Simulation summary

With r²SCAN+rVV10, we obtain for a surface Ru atom (bonded to 6 Al and 4 Ru, and to Cl of the adsorbate; 0.1 Å above the adsorbate-free surface's top heavy atom; one of 4 alike) beside intact adsorbed WCl6 on clean RuAl(110) surface (θ = 1.00 nm⁻²) (remark: at best metastable, as a reacted form is lower) a min. Ru-Al bond distance of 2.55 Å, a length of the longest ruthenium–aluminum bond of 2.64 Å, a d_min(Ru–Ru) of 2.89 Å, a d_max(Ru–Ru) of 3.05 Å and a d(Ru–Cl_ads) of 2.58 Å.